Simulation summary

AlCaPd<sub>3</sub>Zn [P2/m]
functional: r²SCAN
Pd-site bond distance averaged over the first neighbor shell: 2.827 Å